First-principles data

Compound & Symmetry & Method & Result \\
\hline
tetragonal ZrMo$_2$Ga$_4$ & I4/mmm & PBEsol & formation energy -0.34 eV per atom \\
SrLiCuO2 & P-4m2 & HSE06 & theoretical band gap 3.29 eV \\